First-principles data

According to DFT (r2SCAN), a Zn atom (neighbours O at 1.91, 1.92, 2.04 and 2.39 Å; nearest metal Zn at 2.97 Å; 2.15 Å from the defect) at an O vacancy (charge +2; the missing O was bonded to 1 In, 1 Ga and 1 Zn; nearest metals Zn at 2.1 Å, Ga at 2.7 Å, In at 2.9 Å, Zn at 3.4 Å and Ga at 3.5 Å) in amorphous multicomponent oxide with In, Ga and Zn cations in a mole ratio of 1:2:1 (remark: not checked against measurements; a learned potential made the glass; includes a lasting rearrangement of the glass; without the cell's charged background, about 0.2 eV higher per unit of positive charge; with the core hole its sign may differ) has a Zn 1s BE shift (initial state only) vs. mean Zn BE of the defect-free film of 0.63 eV and a defect-induced initial-state shift in the Zn 1s binding energy of the same atom of 0.86 eV.
According to DFT (r2SCAN), a Zn atom (neighbours O at 1.99, 2.01 and 2.01 Å; H at 1.65 Å; nearest metal Zn at 2.80 Å; 1.65 Å from the defect) at interstitial H (charge -1; as H on metal; nearest metals Zn at 1.7 Å, In at 2.0 Å, Ga at 2.4 Å, Zn at 3.0 Å and Ga at 3.1 Å) in amorphous InGaZnO4 quenched at 3 K/ps (remark: not checked against measurements; a learned potential made the glass; usually not the lowest form at this charge; without the cell's charged background, about 0.2 eV higher per unit of positive charge; with the core hole its sign may differ) has a Zn 1s BE shift (initial state only) vs. mean Zn BE of the defect-free film of 0.12 eV and a defect-induced initial-state shift in the Zn 1s binding energy of the same atom of -0.16 eV.
At the DFT (r2SCAN) level, a Zn atom (bonded to 4 O; 3.34 Å from the defect) at an O vacancy holding one H (charge -1; as H on metal; the missing O was bonded to 2 Ga and 1 Zn; nearest metals Zn at 1.6 Å, Ga at 1.8 Å, Zn at 3.0 Å, Ga at 3.2 Å and Zn at 3.3 Å) in amorphous Ga-Zn-O with Ga:Zn = 1:2 (remark: not checked against measurements; a learned potential made the glass; metals trap two of the electrons, and in HSE06 such forms are almost never as stable as charge +1; without the cell's charged background, about 0.2 eV higher per unit of positive charge; with the core hole its sign may differ) shows a Zn 1s BE shift (initial state only) vs. mean Zn BE of the defect-free film of 0.19 eV and a defect-induced initial-state shift in the Zn 1s binding energy of the same atom of -0.10 eV.
At the DFT (r2SCAN) level, a Zn atom (neighbours O at 1.88, 2.00 and 2.01 Å; H at 1.65 Å; nearest metal Zn at 2.70 Å; 1.65 Å from the defect) at interstitial H (charge -1; as H on metal; nearest metals Zn at 1.6 Å, In at 1.9 Å, Zn at 2.7 Å, Zn at 2.8 Å and Zn at 2.8 Å) in amorphous In-Zn oxide (In:Zn = 1:2) (remark: not checked against measurements; a learned potential made the glass; the structure isn't a minimum in HSE06; usually not the lowest form at this charge; without the cell's charged background, about 0.2 eV higher per unit of positive charge; with the core hole its sign may differ) shows a Zn 1s BE shift (initial state only) vs. mean Zn BE of the defect-free film of 0.61 eV and a defect-induced initial-state shift in the Zn 1s binding energy of the same atom of 0.81 eV.
According to DFT (r2SCAN), a Zn atom (bonded to 4 O; 3.69 Å from the defect) at an O vacancy holding one H (charge +1; as H on metal; the missing O was bonded to 2 Ga and 1 Zn; nearest metals Ga at 1.8 Å, Zn at 2.1 Å, Ga at 2.3 Å, Zn at 2.9 Å and In at 3.2 Å) in amorphous multicomponent oxide with In, Ga and Zn cations in a mole ratio of 2:1:2 (remark: not checked against measurements; a learned potential made the glass; without the cell's charged background, about 0.2 eV higher per unit of positive charge; with the core hole its sign may differ) has a Zn 1s BE shift (initial state only) vs. mean Zn BE of the defect-free film of 0.16 eV and a defect-induced initial-state shift in the Zn 1s binding energy of the same atom of -0.05 eV.
According to DFT (r2SCAN), a Zn atom (bonded to 4 O; 3.75 Å from the defect) at an O vacancy (charge 0; the missing O was bonded to 4 Zn; nearest metals Zn at 1.7 Å, Zn at 1.9 Å, Zn at 1.9 Å, Zn at 3.0 Å and In at 3.4 Å) in amorphous multicomponent oxide with In, Ga and Zn cations in a mole ratio of 1:1:4 (remark: not checked against measurements; a learned potential made the glass; with the core hole its sign may differ) has a Zn 1s BE shift (initial state only) vs. mean Zn BE of the defect-free film of 0.12 eV and a defect-induced initial-state shift in the Zn 1s binding energy of the same atom of -0.09 eV.
At the DFT (r2SCAN) level, a Zn atom (bonded to 3 O; to 4 O without the defect; 1.60 Å from the defect) at an O vacancy holding one H (charge -1; as H on metal; the missing O was bonded to 2 In and 2 Zn; nearest metals Zn at 1.6 Å, In at 1.9 Å, Zn at 2.3 Å, In at 2.8 Å and Zn at 3.5 Å) in amorphous multicomponent oxide with In, Ga and Zn cations in a mole ratio of 1:1:2 (remark: not checked against measurements; a learned potential made the glass; metals trap two of the electrons, and in HSE06 such forms are almost never as stable as charge +1; without the cell's charged background, about 0.2 eV higher per unit of positive charge; with the core hole its sign may differ) shows a Zn 1s BE shift (initial state only) vs. mean Zn BE of the defect-free film of 0.56 eV and a defect-induced initial-state shift in the Zn 1s binding energy of the same atom of 0.31 eV.
At the DFT (r2SCAN) level, a Zn atom (bonded to 4 O; 2.60 Å from the defect) at interstitial H (charge +1; as a hydroxyl; nearest metals Zn at 2.5 Å, In at 2.6 Å, Zn at 2.6 Å, Zn at 2.6 Å and Zn at 2.6 Å) in amorphous In-Zn-O with In:Zn = 1:3 (remark: not checked against measurements; a learned potential made the glass; without the cell's charged background, about 0.2 eV higher per unit of positive charge; with the core hole its sign may differ) shows a Zn 1s BE shift (initial state only) vs. mean Zn BE of the defect-free film of 0.29 eV and a defect-induced initial-state shift in the Zn 1s binding energy of the same atom of 0.04 eV.
At the DFT (r2SCAN) level, a Zn atom (neighbours O at 1.94, 1.94, 2.00 and 2.00 Å; nearest metal Ga at 3.02 Å) in amorphous multicomponent oxide with In, Ga and Zn cations in a mole ratio of 2:1:1 (pristine, quenched model 1) (remark: not checked against measurements; a learned potential made the glass) shows a Zn 1s BE shift (initial state only) vs. mean Zn BE of the defect-free film of -0.49 eV.
At the DFT (r2SCAN) level, a Zn atom (neighbours O at 1.92, 1.99 and 2.00 Å; nearest metal Zn at 2.80 Å; 3.41 Å from the defect) at an O vacancy (charge +2; the missing O was bonded to 2 In, 1 Ga and 1 Zn; nearest metals In at 2.2 Å, Ga at 2.3 Å, In at 2.3 Å, Zn at 2.9 Å and Zn at 3.4 Å) in amorphous multicomponent oxide with In, Ga and Zn cations in a mole ratio of 2:1:3 (remark: not checked against measurements; a learned potential made the glass; includes a lasting rearrangement of the glass; without the cell's charged background, about 0.2 eV higher per unit of positive charge; with the core hole its sign may differ) shows a Zn 1s BE shift (initial state only) vs. mean Zn BE of the defect-free film of 0.55 eV and a defect-induced initial-state shift in the Zn 1s binding energy of the same atom of 0.43 eV.
According to DFT (r2SCAN), a Zn atom (bonded to 4 O; 3.09 Å from the defect) at interstitial H (charge +1; as a hydroxyl; nearest metals Zn at 2.4 Å, Ga at 2.4 Å, Ga at 2.5 Å, Ga at 2.5 Å and Zn at 2.6 Å) in amorphous In-Ga-Zn oxide (In:Ga:Zn = 1:3:6) (remark: not checked against measurements; a learned potential made the glass; includes a lasting rearrangement of the glass; without the cell's charged background, about 0.2 eV higher per unit of positive charge; with the core hole its sign may differ) has a Zn 1s BE shift (initial state only) vs. mean Zn BE of the defect-free film of -0.01 eV and a defect-induced initial-state shift in the Zn 1s binding energy of the same atom of -0.01 eV.
According to DFT (r2SCAN), a Zn atom (bonded to 4 O; 3.00 Å from the defect) at interstitial H (charge -1; as H on metal; nearest metals Zn at 1.6 Å, Ga at 2.6 Å, Zn at 2.6 Å, Zn at 3.0 Å and Ga at 3.1 Å) in amorphous Ga-Zn oxide (Ga:Zn = 1:1) (remark: not checked against measurements; a learned potential made the glass; usually not the lowest form at this charge; without the cell's charged background, about 0.2 eV higher per unit of positive charge; with the core hole its sign may differ) has a Zn 1s BE shift (initial state only) vs. mean Zn BE of the defect-free film of -0.45 eV and a defect-induced initial-state shift in the Zn 1s binding energy of the same atom of -0.10 eV.
At the DFT (r2SCAN) level, a Zn atom (bonded to 4 O; 2.99 Å from the defect) at an O vacancy (charge +2; the missing O was bonded to 1 Ga and 2 Zn; nearest metals Zn at 2.4 Å, Ga at 2.5 Å, Zn at 2.7 Å, Zn at 3.0 Å and Zn at 3.4 Å) in amorphous multicomponent oxide with In, Ga and Zn cations in a mole ratio of 5:1:3 (remark: not checked against measurements; a learned potential made the glass; includes a lasting rearrangement of the glass; without the cell's charged background, about 0.2 eV higher per unit of positive charge; with the core hole its sign may differ) shows a Zn 1s BE shift (initial state only) vs. mean Zn BE of the defect-free film of 0.66 eV and a defect-induced initial-state shift in the Zn 1s binding energy of the same atom of 0.25 eV.
At the DFT (r2SCAN) level, a Zn atom (bonded to 3 O; to 4 O without the defect; 2.47 Å from the defect) at an O vacancy holding two H (charge +2; as one H on metal and a hydroxyl; the missing O was bonded to 2 In, 1 Ga and 1 Zn; nearest metals Ga at 1.8 Å, In at 2.2 Å, Zn at 2.5 Å, In at 2.5 Å and In at 3.6 Å) in amorphous multicomponent oxide with In, Ga and Zn cations in a mole ratio of 2:3:1 (remark: not checked against measurements; a learned potential made the glass; without the cell's charged background, about 0.2 eV higher per unit of positive charge; with the core hole its sign may differ) shows a Zn 1s BE shift (initial state only) vs. mean Zn BE of the defect-free film of 0.90 eV and a defect-induced initial-state shift in the Zn 1s binding energy of the same atom of 0.62 eV.
According to DFT (r2SCAN), a Zn atom (bonded to 4 O; 3.38 Å from the defect) at an O vacancy holding one H (charge +1; as H on metal; the missing O was bonded to 1 In, 1 Ga and 1 Zn; nearest metals Zn at 1.7 Å, Ga at 2.0 Å, In at 2.6 Å, Ga at 3.1 Å and Ga at 3.2 Å) in amorphous multicomponent oxide with In, Ga and Zn cations in a mole ratio of 1:3:2 (remark: not checked against measurements; a learned potential made the glass; without the cell's charged background, about 0.2 eV higher per unit of positive charge; with the core hole its sign may differ) has a Zn 1s BE shift (initial state only) vs. mean Zn BE of the defect-free film of -0.06 eV and a defect-induced initial-state shift in the Zn 1s binding energy of the same atom of 0.04 eV.
At the DFT (r2SCAN) level, a Zn atom (bonded to 4 O; 2.45 Å from the defect) at interstitial H (charge -1; as a hydroxyl; nearest metals Zn at 2.5 Å, In at 2.5 Å, In at 2.5 Å, In at 2.7 Å and Zn at 2.9 Å) in amorphous multicomponent oxide with In, Ga and Zn cations in a mole ratio of 4:2:3 (remark: not checked against measurements; a learned potential made the glass; it may ionize in a larger cell; metals trap two of the electrons, and in HSE06 such forms are almost never as stable as charge +1; without the cell's charged background, about 0.2 eV higher per unit of positive charge; with the core hole its sign may differ) shows a Zn 1s BE shift (initial state only) vs. mean Zn BE of the defect-free film of 0.04 eV and a defect-induced initial-state shift in the Zn 1s binding energy of the same atom of -0.18 eV.
At the DFT (r2SCAN) level, a Zn atom (bonded to 4 O; 3.88 Å from the defect) (the higher in shift of 2 such) at an O vacancy holding one H (charge -1; as H on metal; the missing O was bonded to 4 Zn; nearest metals Zn at 1.8 Å, Zn at 1.8 Å, Zn at 2.2 Å, Zn at 2.7 Å and Zn at 3.3 Å) in amorphous Ga-Zn-O with Ga:Zn = 1:5 (remark: not checked against measurements; a learned potential made the glass; metals trap two of the electrons, and in HSE06 such forms are almost never as stable as charge +1; without the cell's charged background, about 0.2 eV higher per unit of positive charge; with the core hole its sign may differ) shows a Zn 1s BE shift (initial state only) vs. mean Zn BE of the defect-free film of -0.08 eV and a defect-induced initial-state shift in the Zn 1s binding energy of the same atom of 0.06 eV.
At the DFT (r2SCAN) level, a Zn atom (bonded to 4 O; to 5 O without the defect; 2.49 Å from the defect) at an O vacancy holding two H (charge 0; as two H on metals; the missing O was bonded to 3 Ga; nearest metals Ga at 1.6 Å, Ga at 2.2 Å, Ga at 3.1 Å, Zn at 3.2 Å and Ga at 3.3 Å) in amorphous Ga-Zn-O with Ga:Zn = 2:1 (remark: not checked against measurements; a learned potential made the glass; with the core hole its sign may differ) shows a Zn 1s BE shift (initial state only) vs. mean Zn BE of the defect-free film of 0.20 eV and a defect-induced initial-state shift in the Zn 1s binding energy of the same atom of 0.36 eV.
At the DFT (r2SCAN) level, a Zn atom (bonded to 4 O; 3.63 Å from the defect) at interstitial H (charge -1; as a hydroxyl; nearest metals Zn at 2.3 Å, Zn at 2.3 Å, Zn at 2.6 Å, Zn at 2.7 Å and Zn at 2.9 Å) in amorphous In-Zn-O with In:Zn = 1:5 (remark: not checked against measurements; a learned potential made the glass; it may ionize in a larger cell; metals trap two of the electrons, and in HSE06 such forms are almost never as stable as charge +1; without the cell's charged background, about 0.2 eV higher per unit of positive charge; with the core hole its sign may differ) shows a Zn 1s BE shift (initial state only) vs. mean Zn BE of the defect-free film of -0.17 eV and a defect-induced initial-state shift in the Zn 1s binding energy of the same atom of -0.02 eV.
At the DFT (r2SCAN) level, a Zn atom (bonded to 4 O; 2.98 Å from the defect) at an O vacancy (charge 0; the missing O was bonded to 1 In and 1 Ga; nearest metals Ga at 1.6 Å, In at 1.7 Å, Ga at 2.8 Å, Zn at 3.0 Å and Ga at 3.7 Å) in amorphous multicomponent oxide with In, Ga and Zn cations in a mole ratio of 1:4:1 (remark: not checked against measurements; a learned potential made the glass; with the core hole its sign may differ) shows a Zn 1s BE shift (initial state only) vs. mean Zn BE of the defect-free film of -0.15 eV and a defect-induced initial-state shift in the Zn 1s binding energy of the same atom of 0.17 eV.